DFT results

the reaction N(CH3)2* → CH3NCH2* + H* on Mo(111) | RPBE//rev-vdW-DF2 | energy barrier for the surface reaction from the adsorbed initial state 0.64 eV
the reaction CH3OH* → CH3O* + H* on Ru(10-11) | r2SCAN+rVV10//rev-vdW-DF2 (remark: the same calculation in rev-vdW-DF2 missed its lab check) | energy barrier for the surface reaction from the adsorbed initial state 0.53 eV | E_a,app (from the gas-phase reactant) -0.44 eV